Computed values

* layered hexagonal AlN co-doped with 16.7 cat% Zn and 16.7 cat% Ti, held flat, wz (0001) in-plane lattice, ε∥ = +3%, 1 SQS, Al32Zn8Ti8N48: r2SCAN+rVV10 mean Bader charge of Al 2.52 e, mean Bader charge of Zn 1.15 e, mean Bader charge of Ti 2.05 e, mean Bader charge of N -2.21 e